Computed values

compound  symmetry  method  calculated band gap E_g [eV]
Ti₃MoCo₂Si₂Ge  #44  HSE06  0.00
Ca₂RhO₄  #139  HSE06  0.00